Computed values

[r2SCAN molecular dynamics] (2×1)-reconstructed silicon (100) surface with one chlorine atom bonded to each dimer atom, one impact of a neutral 50 eV Kr atom, incident along the normal, on a line that passes 1.91 Å from Si 1.2 Å below the top and 0.14 Å from Si 2.5 Å below the top, slab at 0 K, depths below the host's highest atom, negative above it (remark: one trajectory, not a mean): projectile–nearest-atom separation at 1.2 fs = 3.80 Å, projectile–nearest-atom separation at 7.3 fs = 3.35 Å, projectile–nearest-atom separation at 13.3 fs = 2.98 Å, projectile–nearest-atom separation at 19.4 fs = 2.73 Å, projectile–nearest-atom separation at 25.6 fs = 2.64 Å, projectile–nearest-atom separation at 31.8 fs = 2.74 Å